Computed values

| compound | symmetry | case | theory | remark | result |
|---|---|---|---|---|---|
| hydroxylated (0001) surface of α-Al2O3 with a bridging OH density of 15.3 nm⁻² | - | reaction O-AlEt2* + O3 → O-AlEt(OOOEt)* (oxidant's insertion; following O-H* + AlEt3 → O-AlEt2* + C2H6; the grafted Al is bonded to one O and one OH of the surface), 1.37 nm² cell | ωB97M-V//r2SCAN+rVV10 | not checked against measurements; an electron probably moves on adsorption; the surface has already gained unpaired spins | adsorption energy prior to reaction, negative for binding -1.59 eV |
| quartz (silicon dioxide) | P3_221 | S-Zr pair (S_O–Zr_Si), in its lowest form at each charge | DD-r2SCAN | depends on the cell's size; not checked against measurements | pressure coefficient of the energy separation from the VBM up to the (+2/+1) level 69 meV/GPa; pressure coefficient of the (+2/+1) transition level relative to the conduction band, as depth below the CBM 60 meV/GPa |
| hexagonal lanthanum(III) oxide | - | Sr-H pair (Sr_La–H_i), charge 0 | r²SCAN | such values missed their lab check, which had only other elements | ΔE_B(La 3d) w.r.t. perfect bulk (initial-state approx., 1 atom, 3.2 Å from defect center) 0.12 eV; ΔE_B(La 3d) w.r.t. perfect bulk (initial-state approx., 1 atom, 3.3 Å from defect center) -0.09 eV; ΔE_B(La 3d) w.r.t. perfect bulk (initial-state approx., 1 atom, 3.4 Å from defect center) 0.01 eV; ΔE_B(La 3d) w.r.t. perfect bulk (initial-state approx., 1 atom, 3.5 Å from defect center) 0.07 eV; ΔE_B(La 3d) w.r.t. perfect bulk (initial-state approx., 1 atom, 3.8 Å from defect center) 0.12 eV; ΔE_B(La 3d) w.r.t. perfect bulk (initial-state approx., 1 atom, 4.6 Å from defect center) 0.08 eV |
| interstitial H in amorphous Sn-Zn oxide (Sn:Zn = 2:1) | - | - | r²SCAN | a learned potential made the glass; not checked against measurements | σ over sites of the lowest single-hop barrier, proton hopping to another O, charge +1 0.16 eV |